Ni_3 on clean β-Mo2N(001), lowest form found, unreacted with the surface by r2SCAN+rVV10 (remark: this method missed its lab check; rests on an intact structure that is metastable against reacting with the surface; the slab's magnetism may be an artefact) => Eb/n relative to isolated adatoms (positive = attractive) 0.16 eV, ΔE for detaching one adatom to infinite separation on the surface 0.62 eV, formation energy per atom with respect to bulk metal 0.64 eV, average energy per atom needed to remove all atoms of the cluster from the surface to vacuum as free atoms 4.21 eV
a-InGaZnO4 at a low density of 5.24 g/cm³, Zn atom (bonded to 4 O at 1.93 to 2.03 Å) (the higher in coupling of 2 such), defect-free, quenched sample 5 by HSE06 on r2SCAN geometries (remark: such values missed their lab check; a learned potential made the glass) => C_Q (e²qQ/h) of ⁶⁷Zn 29.5 MHz
HBr adsorbate on the clean (110) surface of tungsten, coverage 0.88 per nm², intact by r2SCAN+rVV10 (remark: at best metastable, as a reacted form is lower in r2SCAN+rVV10) => shortest bond from adsorbate Br to surface W 2.74 Å, largest Δd(Br-H) on adsorption 0.064 Å
amorphous indium gallium zinc oxide with an atomic ratio of In:Ga:Zn = 2:1:1, Ga atom (bonded to 4 O; 2.75 Å from the defect) at interstitial H (charge -1; as a hydroxyl; nearest metals Zn at 2.5 Å, Ga at 2.8 Å, In at 2.8 Å, In at 3.0 Å and In at 3.0 Å) by LAK on r2SCAN geometries (remark: such values missed their lab check; a learned potential made the glass; it may ionize in a larger cell; metals trap two of the electrons, and in HSE06 such forms are almost never as stable as charge +1) => ⁷¹Ga C_Q -18.6 MHz
α-ThSi2-type LaSi2 (space group I41/amd) by RPBE (remark: not checked against measurements) => ρ₀λ product along a (constant mean free path approximation) 13.5 ×10⁻¹⁶ Ω m², ρ₀λ product along c (constant mean free path approximation) 13.5 ×10⁻¹⁶ Ω m², ρλ averaged over directions at constant λ 13.5 ×10⁻¹⁶ Ω m²
P42/nmc tetragonal HfO2, Lu on 18.8% of cation sites, compensating O vacancies on 4.69% of O sites, stress-free, one quasi-random Hf26Lu6O61 cell by HSE06 on r2SCAN+rVV10 geometries (remark: not checked against measurements; the polar phase is strongly distorted; a more distorted form of the stress-free polar phase is lower; the tetragonal cell is distorted, and is tetragonal only on average; nearer to cubic than to tetragonal) => highest occupied level relative to that of the polar Pca2_1 phase, aligned at the anions 0.04 eV, conduction-band offset relative to the polar Pca21 phase (anion-aligned) 0.26 eV
the 180° domain wall on (10-10) in wurtzite Ga0.750In0.250N, the zigzag inversion boundary IDB*, one random arrangement of 216 sites by r2SCAN+rVV10 => single-domain lattice parameter a 3.266 Å, single-domain lattice parameter c 5.303 Å
gas-phase reaction Sc(tfac)3 → Sc(tfac)2 + tfac, tfac: trifluoroacetylacetonato by a collision-limit estimate on r2SCAN-D4//PBE0-D3(BJ) (remark: not checked against measurements; the functionals disagree widely) => log10 of an upper bound on the high-pressure rate constant in s⁻¹ at 200 °C -25.2, log10 of an upper bound on the high-pressure rate constant in s⁻¹ at 300 °C -17.1, log10 of an upper bound on the high-pressure rate constant in s⁻¹ at 400 °C -11.4
β-Si3N4(0001) bearing 6.0 NH2 groups and 6.0 NH groups per nm², reaction N-TaCl4* + NH3 → N-TaCl3(NH2)* + HCl (co-reactant's ligand exchange; following N-H* + TaCl5 → N-TaCl4* + HCl; the grafted Ta is bonded to one N of the surface; one surface proton has also moved), 1.50 nm² cell by r2SCAN+rVV10 (remark: other bonds change too) => change in the reaction energy on including ZPE, for separated reactants going to separated products -0.09 eV
surface dissociation step CHC* + * → C2* + H* on Al/Co-terminated CoAl(110) by rev-vdW-DF2 (remark: this method missed its lab check) => ETS − EIS, with the adsorbed reactant as initial state 1.30 eV
dissociation of gaseous AsCl2(NCO) into AsCl2 and NCO by ωB97M-V//ωB97X-D3(BJ) (remark: not checked against measurements) => bond dissociation energy (BDE) at 0 K 3.22 eV
an isolated pair of neutral Mn and Y atoms, lowest electronic state found, relative to the separate atoms by scalar-relativistic Hartree-Fock (remark: not checked against measurements) => two-body interaction energy at 0.25 Å separation 10031.7 eV, two-body interaction energy at 0.3 Å separation 6670.1 eV, two-body interaction energy at 0.35 Å separation 4433.6 eV, two-body interaction energy at 0.4 Å separation 3061.8 eV, two-body interaction energy at 0.45 Å separation 2201.7 eV, two-body interaction energy at 0.5 Å separation 1618.3 eV
bare W(110) versus amorphous Si3N4 with 4.3 NH2 and 4.3 NH per nm², initial uptake of tetrakis(tert-butoxo)hafnium after the inhibitor (dimethylamino)trimethylsilane (100 Pa; a layer with a one-molecule gap in each cell wherever it stays), precursor at 10 Pa by transition-state theory on rev-vdW-DF2//r2SCAN+rVV10 (no better than guessing on published processes) (remark: this method missed its lab check on sticking probabilities; first steps on ideal surfaces, not a film's selectivity; one patch of a glass that a learned potential made; the slab has a lower form; this approach missed its lab check on selectivity; uptake on W(110) is rough) => base-10 logarithm of the uptake rate on W(110) relative to Si3N4 at 150 °C -0.9, base-10 logarithm of the uptake rate on W(110) relative to Si3N4 at 250 °C -0.8, base-10 logarithm of the uptake rate on W(110) relative to Si3N4 at 350 °C -0.7
amorphous SiO2 with 4.1 OH/nm², reaction [CHO2]* + HfCp(NMe2)3 → NMe2* + [CHO2]Hf(C5H5)(NMe2)2 (HfCp(NMe2)3 = (cyclopentadienyl)tris(dimethylamido)hafnium) at a full inhibitor layer of HCOOH (bound by HCOOH + OH* → CHO2* + H2O; 4.1 per nm²), less one molecule per cell,, 1.45 nm² cell by rev-vdW-DF2//r2SCAN+rVV10 (remark: not checked against measurements; from a constrained structure, not a true saddle; one patch of a glass that a learned potential made; the slab has a lower form) => transition-state energy relative to the separated reactants -0.15 eV, Ea from the adsorbed state 0.74 eV
initial complex formed between Ni(CO)3 and CH3CH2I in the gas phase before the oxidative-addition step that yields Ni(C2H5)I(CO)3, singlet by ωB97X-D3(BJ) (ωB97X-V for some structures) => entropy with respect to the infinitely separated reactants (298 K, 1 bar) -147.7 J/(mol K)
Si vacancy close to the SiO2/strained Si0.75Ge0.25(001) interface (in-plane lattice constant of Si), 2.0 Å into the Si0.75Ge0.25 from interface 2, at a site bonded to 4 Si by HSE06 (remark: one site in one model; one charge is only metastable; the defect moves or rebonds away from this site; includes a wider rearrangement of the stack; not converged with the cell's size; this method missed its lab check) => vertical charge transition level above the Si0.75Ge0.25 VBM (charge -2 → -1) 0.79 eV, lattice relaxation energy following the vertical -2 → -1 transition 0.35 eV, ΔQ = (Σ mi ΔR_i²)^½ between charge states -1 and -2 2.7 amu^½ Å